DFT results

When CoNbSi2 [P4/nmm] is calculated with r2SCAN meta-GGA, the lowest optical phonon frequency at Γ (imaginary shown as negative) is 146.1 cm-1.
When OsBiSb [Pmn21] is calculated with DFT (PBEsol), the ΔE_f is 0.2 eV per atom.